{"compound": "cesium zirconium iodide (Cs2ZrI6)", "space_group": "Fm-3m", "system": "element: Cs", "method": "r2SCAN+rVV10, harmonic", "single-axis r.m.s. atomic displacement √⟨u²⟩ of Cs at T = 298 K (r2SCAN with van der Waals correction) [Å]": 0.200}